First-principles data

a-In-Ga-O (cation ratio In:Ga = 1:2), O atom (bonded to 1 In and 2 Ga; 3.12 Å from the defect) at an O vacancy (charge +2; the missing O was bonded to 3 In and 1 Ga; nearest metals In at 2.3 Å, In at 2.3 Å, Ga at 2.5 Å, In at 2.9 Å and Ga at 3.6 Å) by r²SCAN (remark: not checked against measurements; a learned potential made the glass; includes a lasting rearrangement of the glass; without the cell's charged background, about 0.2 eV higher per unit of positive charge; with the core hole its sign may differ) -> initial-state O 1s core-level shift (CLS) from the mean O binding energy in the defect-free film -0.15 eV, initial-state O 1s core-level shift (CLS) from the same atom's binding energy in the pristine structure 0.23 eV
a-In-Ga-O (cation ratio In:Ga = 2:1), O atom (bonded to 4 In; 3.18 Å from the defect) at interstitial H (charge -1; as a hydroxyl; nearest metals In at 2.5 Å, In at 2.6 Å, In at 2.7 Å, Ga at 2.8 Å and Ga at 3.1 Å) by r²SCAN (remark: not checked against measurements; a learned potential made the glass; metals trap two of the electrons, and in HSE06 such forms are almost never as stable as charge +1; includes a lasting rearrangement of the glass; without the cell's charged background, about 0.2 eV higher per unit of positive charge; with the core hole its sign may differ) -> initial-state O 1s core-level shift (CLS) from the mean O binding energy in the defect-free film 0.50 eV, initial-state O 1s core-level shift (CLS) from the same atom's binding energy in the pristine structure 0.61 eV
a-In-Ga-O (cation ratio In:Ga = 1:5), O atom (bonded to 3 Ga; 3.08 Å from the defect) at an O vacancy with two H 4.2 and 7.2 Å away (charge +2; as one H on metal and a hydroxyl; the missing O was bonded to 3 Ga; the metals nearest to the vacant site are Ga at 1.9 Å, Ga at 2.2 Å, Ga at 2.3 Å, Ga at 3.0 Å and Ga at 3.0 Å) by r²SCAN (remark: not checked against measurements; a learned potential made the glass; without the cell's charged background, about 0.2 eV higher per unit of positive charge; with the core hole its sign may differ) -> initial-state O 1s core-level shift (CLS) from the mean O binding energy in the defect-free film 0.81 eV, initial-state O 1s core-level shift (CLS) from the same atom's binding energy in the pristine structure 0.34 eV
a-Ga-Zn-O (cation ratio Ga:Zn = 1:5), O atom (bonded to 1 Ga and 3 Zn; 3.01 Å from the defect) at an O vacancy with one H 2.3 Å away (charge -1; as H on metal; the missing O was bonded to 1 Ga and 3 Zn; the metals nearest to the vacant site are Zn at 1.3 Å, Ga at 1.5 Å, Zn at 2.0 Å, Zn at 2.4 Å and Zn at 3.5 Å) by r²SCAN (remark: not checked against measurements; a learned potential made the glass; metals trap two of the electrons, and in HSE06 such forms are almost never as stable as charge +1; without the cell's charged background, about 0.2 eV higher per unit of positive charge; with the core hole its sign may differ) -> initial-state O 1s core-level shift (CLS) from the mean O binding energy in the defect-free film -0.17 eV, initial-state O 1s core-level shift (CLS) from the same atom's binding energy in the pristine structure -0.05 eV
a-In-Zn-O (cation ratio In:Zn = 1:2), O atom (bonded to 4 Zn; 3.66 Å from the defect) at an O vacancy holding one H (charge +1; as H on metal; the missing O was bonded to 4 Zn; nearest metals Zn at 1.8 Å, Zn at 1.8 Å, Zn at 2.0 Å, Zn at 2.4 Å and Zn at 3.1 Å) by r²SCAN (remark: not checked against measurements; a learned potential made the glass; without the cell's charged background, about 0.2 eV higher per unit of positive charge; with the core hole its sign may differ) -> initial-state O 1s core-level shift (CLS) from the mean O binding energy in the defect-free film 0.19 eV, initial-state O 1s core-level shift (CLS) from the same atom's binding energy in the pristine structure 0.07 eV
a-InGaZnO (In:Ga:Zn = 3:1:1), O atom (bonded to 3 In; to 4 In without the defect; 1.47 Å from the defect) at an O vacancy (charge +2; the missing O was bonded to 4 In; nearest metals In at 2.2 Å, In at 2.5 Å, In at 2.6 Å, In at 2.7 Å and In at 3.1 Å) by r²SCAN (remark: not checked against measurements; a learned potential made the glass; without the cell's charged background, about 0.2 eV higher per unit of positive charge; with the core hole its sign may differ) -> initial-state O 1s core-level shift (CLS) from the mean O binding energy in the defect-free film 0.57 eV, initial-state O 1s core-level shift (CLS) from the same atom's binding energy in the pristine structure -0.31 eV
a-InGaZnO (In:Ga:Zn = 2:1:3), O atom (bonded to 2 Ga and 1 Zn; 3.60 Å from the defect) at interstitial H (charge -1; as a hydroxyl; nearest metals Zn at 2.5 Å, Zn at 2.5 Å, In at 2.7 Å, Ga at 2.7 Å and Zn at 3.2 Å) by r²SCAN (remark: not checked against measurements; a learned potential made the glass; it may ionize in a larger cell; metals trap two of the electrons, and in HSE06 such forms are almost never as stable as charge +1; without the cell's charged background, about 0.2 eV higher per unit of positive charge; with the core hole its sign may differ) -> initial-state O 1s core-level shift (CLS) from the mean O binding energy in the defect-free film 0.52 eV, initial-state O 1s core-level shift (CLS) from the same atom's binding energy in the pristine structure 0.07 eV
In2O3 with an amorphous structure, O atom (bonded to 4 In; to 3 In without the defect; 3.19 Å from the defect) at an O vacancy holding one H (charge +1; as H on metal; the missing O was bonded to 3 In; nearest metals In at 2.1 Å, In at 2.2 Å, In at 2.3 Å, In at 3.1 Å and In at 3.2 Å) by r²SCAN (remark: not checked against measurements; a learned potential made the glass; without the cell's charged background, about 0.2 eV higher per unit of positive charge; with the core hole its sign may differ) -> initial-state O 1s core-level shift (CLS) from the mean O binding energy in the defect-free film 0.07 eV, initial-state O 1s core-level shift (CLS) from the same atom's binding energy in the pristine structure 0.04 eV
a-In-Ga-O (cation ratio In:Ga = 3:1), O atom (bonded to 2 In and 1 Ga; 3.00 Å from the defect) at an O vacancy with one H 2.3 Å away (charge -1; as H on metal; the missing O was bonded to 4 In; the metals nearest to the vacant site are Ga at 1.6 Å, In at 2.2 Å, In at 2.3 Å, In at 2.6 Å and In at 3.7 Å) by r²SCAN (remark: not checked against measurements; a learned potential made the glass; it may ionize in a larger cell; metals trap two of the electrons, and in HSE06 such forms are almost never as stable as charge +1; without the cell's charged background, about 0.2 eV higher per unit of positive charge; with the core hole its sign may differ) -> initial-state O 1s core-level shift (CLS) from the mean O binding energy in the defect-free film 0.06 eV, initial-state O 1s core-level shift (CLS) from the same atom's binding energy in the pristine structure -0.03 eV
a-InGaZnO4 (low density, 4.75 g/cc), O atom (bonded to 2 Ga and 1 Zn; 3.59 Å from the defect) at interstitial H (charge -1; as a hydroxyl; nearest metals Zn at 2.6 Å, Zn at 2.7 Å, In at 3.0 Å, Ga at 3.5 Å and In at 3.8 Å) by r²SCAN (remark: not checked against measurements; a learned potential made the glass; the structure isn't a minimum in HSE06; metals trap two of the electrons, and in HSE06 such forms are almost never as stable as charge +1; includes a lasting rearrangement of the glass; without the cell's charged background, about 0.2 eV higher per unit of positive charge; with the core hole its sign may differ) -> initial-state O 1s core-level shift (CLS) from the mean O binding energy in the defect-free film 0.14 eV, initial-state O 1s core-level shift (CLS) from the same atom's binding energy in the pristine structure -0.07 eV
a-InGaZnO (In:Ga:Zn = 5:1:6), O atom (bonded to 1 In and 3 Zn; 3.58 Å from the defect) at an O vacancy holding one H (charge -1; as H on metal; the missing O was bonded to 1 In, 1 Ga and 2 Zn; nearest metals Ga at 1.5 Å, Zn at 1.9 Å, In at 2.0 Å, Zn at 2.7 Å and Zn at 2.8 Å) by r²SCAN (remark: not checked against measurements; a learned potential made the glass; it may ionize in a larger cell; metals trap two of the electrons, and in HSE06 such forms are almost never as stable as charge +1; without the cell's charged background, about 0.2 eV higher per unit of positive charge; with the core hole its sign may differ) -> initial-state O 1s core-level shift (CLS) from the mean O binding energy in the defect-free film 0.28 eV, initial-state O 1s core-level shift (CLS) from the same atom's binding energy in the pristine structure -0.15 eV
amorphous In-Ga-Zn oxide (In:Ga:Zn = 1:4:1), O atom (bonded to 1 In, 1 Ga and 1 Zn; 3.13 Å from the defect) at an O vacancy holding two H (charge +2; as one H on metal and a hydroxyl; the missing O was bonded to 3 Ga; nearest metals Ga at 1.5 Å, Zn at 2.9 Å, Ga at 3.0 Å, Ga at 3.0 Å and Ga at 3.0 Å) by r²SCAN (remark: not checked against measurements; a learned potential made the glass; includes a lasting rearrangement of the glass; without the cell's charged background, about 0.2 eV higher per unit of positive charge; with the core hole its sign may differ) -> initial-state O 1s core-level shift (CLS) from the mean O binding energy in the defect-free film -0.07 eV, initial-state O 1s core-level shift (CLS) from the same atom's binding energy in the pristine structure 0.13 eV
a-InGaZnO (In:Ga:Zn = 1:3:6), interstitial H (charge -1) by r²SCAN (remark: not checked against measurements; a learned potential made the glass; without the cell's charged background, about 0.2 eV higher per unit of positive charge; with the core hole its sign may differ; some sites include a lasting rearrangement of the glass; most sites probably have a lower form) -> defect-induced change in the average initial-state 1s binding energy of the same oxygen atoms within 4 Å of the defect (mean across 32 sites) -0.11 eV, initial-state O 1s binding energy shift (averaged over O atoms within 4 Å of the defect, relative to the same atoms in the defect-free structure, minimum of 32 sites) -0.28 eV, initial-state O 1s ⟨EB(with defect) − EB(without defect)⟩ over the same O atoms within 4 Å of the defect (maximum of 32 sites) 0.13 eV
a-In-Ga-O (cation ratio In:Ga = 1:1), O atom (bonded to 1 In and 2 Ga; to 2 In and 2 Ga without the defect; 2.97 Å from the defect) at an O vacancy (charge +2; the missing O was bonded to 1 In and 3 Ga; nearest metals Ga at 2.2 Å, Ga at 2.3 Å, Ga at 2.3 Å, In at 2.7 Å and Ga at 3.0 Å) by r²SCAN (remark: not checked against measurements; a learned potential made the glass; without the cell's charged background, about 0.2 eV higher per unit of positive charge; with the core hole its sign may differ) -> initial-state O 1s core-level shift (CLS) from the mean O binding energy in the defect-free film 0.75 eV, initial-state O 1s core-level shift (CLS) from the same atom's binding energy in the pristine structure 0.45 eV
a-In-Zn-O (cation ratio In:Zn = 1:3), O atom (bonded to 1 In and 3 Zn; to 1 In and 2 Zn without the defect; 2.77 Å from the defect) at an O vacancy holding one H (charge +1; as H on metal; the missing O was bonded to 1 In and 3 Zn; nearest metals Zn at 1.8 Å, Zn at 2.0 Å, In at 2.4 Å, Zn at 2.5 Å and Zn at 3.0 Å) by r²SCAN (remark: not checked against measurements; a learned potential made the glass; without the cell's charged background, about 0.2 eV higher per unit of positive charge; with the core hole its sign may differ) -> initial-state O 1s core-level shift (CLS) from the mean O binding energy in the defect-free film -0.33 eV, initial-state O 1s core-level shift (CLS) from the same atom's binding energy in the pristine structure 0.28 eV
amorphous In-Ga-Zn oxide (In:Ga:Zn = 3:2:1), O atom (bonded to 2 In and 2 Ga; 3.96 Å from the defect) at an O vacancy holding one H (charge +1; as H on metal; the missing O was bonded to 2 In and 1 Ga; nearest metals In at 1.9 Å, In at 2.1 Å, Ga at 2.7 Å, Ga at 3.1 Å and Ga at 3.4 Å) by r²SCAN (remark: not checked against measurements; a learned potential made the glass; without the cell's charged background, about 0.2 eV higher per unit of positive charge; with the core hole its sign may differ) -> initial-state O 1s core-level shift (CLS) from the mean O binding energy in the defect-free film 0.19 eV, initial-state O 1s core-level shift (CLS) from the same atom's binding energy in the pristine structure -0.11 eV